formula & symmetry & case & theory & remark & result & experimental value \\
\hline
CaMgIn & I4/mmm & neutral interstitial O (O_i), 30-atom supercell & LDA & - & DOS within ~0.4 eV of EF 0.626 states/eV per atom & - \\
Ba2BiTaO6 & R-3 & Se substituting for Ta, 1 in 4 & SCAN+rVV10 & doubtful & total spin magnetic moment of the cell 0.111 μB; highest spin moment of any atom 0.030 μB & - \\
Y2PtTe & R-3m & - & PET-MAD-S 1.6 (machine-learned potential) & - & minimum optical phonon frequency ω_min at the Γ point (imaginary modes negative) 85.03 1/cm & - \\
MgPt6Al & P4/mmm & neutral missing Pt atom (v_Pt) (next to 4 Mg and 8 Pt), 32-atom supercell & mBEEF & - & DOS within ~0.4 eV of EF 0.665 states/eV per atom & - \\
CaPtGeSi2 & I4mm & (100) facet, 10.7 Å slab & r²SCAN+SOC & - & surface energy γ 0.92 J/m^2 & - \\
K2MgH4Cr2O10 & P-1 & substitutional vanadium on the Cr site, 1 of 6 replaced & r2SCAN & doubtful: the cell isn't fully relaxed & substitutional energy 0.07 eV & - \\
CoCuAl2 & Cmme & - & PBEsol & - & bulk modulus 160 GPa & - \\
Bi4Sb2Se3Te6 & P3m1 & neutral Sb-on-Bi antisite defect (Sb_Bi) (site 2 of 4), relative to the pure elements, supercell of 45 atoms & HSE06+D3(BJ) & doubtful: it includes the strain energy of another functional's geometry & defect formation energy 0.40 eV & - \\
HgF2 & Fm-3m & - & HSE06 & - & theoretical energy band gap 2.90 eV & - \\
Cs4Ag2PBi & Amm2 & neutral Bi self-interstitial (Bi_i), relative to the pure elements, supercell of 32 atoms & r2SCAN & doubtful & defect formation energy 1.07 eV & - \\
A15 triniobium aluminide & - & substitutional Re on the Al site (Re_Al), 1 of 8 replaced & PBEsol & - & DOS within ~0.4 eV of EF 1.112 states/eV per atom & - \\
Zr2AuAg & P4mm & - & PBEsol & - & c13 106.9 GPa; c33 189.9 GPa; c44 80.75 GPa; Poisson's ratio (Voigt–Reuss–Hill average) 0.307; speed of sound (longitudinal, polycrystalline) 4.503 km/s; transverse wave speed cT in a polycrystalline solid 2.374 km/s & - \\
TaRuPt2 & P4/mmm & substitutional Mo on the Ta site (Mo_Ta), 1 of 8 replaced & r2SCAN & - & length of lattice vector a 3.858 Å; cell parameter along the c axis 4.049 Å; avg. dopant–NN distance (12 neighbors) 2.755 Å; volumetric strain based on volume per atom -0.239 % & - \\
Sn2Ge9Si & P3m1 & substitutional Sb on the Sn site (Sb_Sn) (site 1 of 2), 1 of 8 replaced & LDA & - & theoretical E_gap (HOMO-LUMO) 0.000 eV & - \\
Ti2CoCu3Al2 & Pm & substitutional Hg on the Al site (Hg_Al) (5-fold site), 1 of 8 replaced & r2SCAN & - & substitutional energy 1.33 eV & - \\
K2CdGeSe3S & Cm & - & r2SCAN & doubtful & harmonic mean of the directional hole effective masses 0.935 m0 & - \\
ordered ScAs0.5Sb0.5 & P4/mmm & (110) facet, 8.4 Å slab & r2SCAN & - & DOS within ~0.2 eV of EF 0.130 states/eV per atom & - \\
HfMn2P2 & I4/mmm & (100) facet, 3.8 Å slab & LDA & - & surface energy γ 2.41 J/m^2 & - \\
ordered Ta0.125Nb0.875 & I4/mmm & neutral Ta-on-Nb antisite defect (Ta_Nb) (site 1 of 3), Ta-rich limit, 32-atom supercell & PBEsol & - & defect formation energy -0.01 eV & - \\
In4PAsSb2 & P3m1 & Se substituting for As, 1 in 4 & HSE06 & doubtful: it includes the strain energy of another functional's geometry & substitutional energy -0.06 eV & - \\
AlBiTaNbO8 & P2 & - & mBJ & doubtful & me* 2.62 m0 & - \\
BaPdGa6 & P4/mmm & substitutional In on the Pd site (In_Pd), 1 of 4 replaced & r2SCAN & - & length of lattice vector a 4.551 Å; cell parameter along the c axis 8.020 Å; avg. dopant–NN distance (8 neighbors) 2.799 Å; volumetric strain based on volume per atom 2.828 % & - \\
MoPt5Cu4 & P4/mmm & substitutional Pd on the Pt site (Pd_Pt) (site 2 of 3), x_Pd = 20% & LDA & - & DOS within ~0.4 eV of EF 0.892 states/eV per atom & - \\
Ti2Rh & Cmcm & neutral missing Ti atom (v_Ti) (next to 6 Rh and 8 Ti), 36-atom supercell & PBEsol & - & DOS within ~0.4 eV of EF 0.911 states/eV per atom & - \\
Ti8C3N2 & C2/m & (110) facet, 15.4 Å slab & HSE06 & doubtful: it includes the strain energy of another functional's geometry & surface energy γ 2.57 J/m^2 & - \\
SrMg2Au & Cmcm & La substituting for Sr, 1 in 8 & HSE06 & - & substitutional energy -0.26 eV & - \\
gadolinium vanadate (GdVO4) & I41/a & (001) facet, 5.6 Å slab & PBEsol & - & mean nearest-neighbour distance 1.803 Å; vertical distance between the film's topmost and bottommost nuclei 4.574 Å; smallest interatomic separation 1.683 Å & - \\
RuRh2Ga3 & P-3m1 & - & SevenNet-l3i5 (machine-learned potential) & - & cell volume per atom 14.0 A^3/atom & - \\
Ru2Al3 & I4/mmm & substitutional Na on the Ru site (Na_Ru), 1 of 10 replaced & mBEEF & - & DOS within ~0.4 eV of EF 0.297 states/eV per atom & - \\
Sn3S2Se4 & C2/m & - & SevenNet-0+D3(BJ) (machine-learned potential) & - & bulk modulus 34 GPa & - \\
Al2O3 & P21/c & (010) surface, 6.0 Å film & r2SCAN & - & surface energy γ 1.17 J/m^2 & Al2O3 (phase not stated): mean surface energy 0.905 J/m² (polycrystal) \\
ZrTi3Fe2As3 & Amm2 & - & r2SCAN & - & theoretical energy band gap 0.00 eV & - \\